Simulation summary

Crystal & Space group & Functional & Result & measured \\
\hline
perovskite F₃NaV & - & r2SCAN+U+rVV10 & volume 12 Å3/atom & - \\
Ba3CaSe4 & P-3m1 & r²SCAN & ρ_calc 4.65 g cm⁻³; formation energy with respect to competing phases 94 meV atom⁻¹; cohesive energy (E_coh) 4.57 eV atom⁻¹ & - \\
AgK₂S₄V & Fddd & GGA-PBE & ρ_calc 2.77 g cm⁻³; formation energy with respect to competing phases -32 meV atom⁻¹; cohesive energy (E_coh) 3.70 eV atom⁻¹ & - \\
BaMoO₃ & P4/mbm & r2SCAN+U & E_form -2.6 eV atom⁻¹ & BaMoO3 (Pm-3m): formation enthalpy = -1234 kJ/mol, or -2.558 eV/atom \\